- Gd₃Au₃Bi₄ in I4̄3d, #220, T = 300 K: r2SCAN+rVV10 frequency below which heat is carried in 100 nm grains (50%) 29 cm-1, frequency below which heat is carried in 100 nm grains (90%) 83 cm-1
- SnTaNbO₆ in Cm, #8, positive charge carriers (holes): HSE06 + spin-orbit coupling highest power factor over relaxation time (300 K) 13 ×10¹⁰ W/(m K² s), highest power factor over relaxation time (600 K) 25 ×10¹⁰ W/(m K² s), highest power factor over relaxation time (900 K) 33 ×10¹⁰ W/(m K² s)